MnTi4Se8 (space group C2/m)
functional: r²SCAN
magnetization: 0.13 T
Fermi-level spin polarization: -73 %

FeMnY2 (space group R3m)
functional: r2SCAN+rVV10
magnetization: 0.067 T
Fermi-level spin polarization: -25 %

CoIrZr (space group Imma)
functional: r²SCAN
magnetization: 0.44 T
Fermi-level spin polarization: -1 %

Fe2P3Se (space group Pm)
functional: r²SCAN
magnetization: 0.035 T
Fermi-level spin polarization: 0.0 %

La4N2Pt (space group Cmcm)
functional: r²SCAN
magnetization: 0.030 T
Fermi-level spin polarization: 8 %

Pb2NpTeO8 (space group P21/c)
functional: r²SCAN
magnetization: 0.066 T

Ba2NbO6U (space group C2/m)
functional: r2SCAN+U
magnetization: 0.22 T
Fermi-level spin polarization: 100 %

Li2AmSiO4 (space group I-42m)
functional: r²SCAN
magnetization: 0.91 T